Crystal  Symmetry  Method  Density [g/cm³]  Cohesive energy [eV/atom]
TeS$_2$ (tellurium disulfide)  C2  r2SCAN+rVV10  3.94  2.83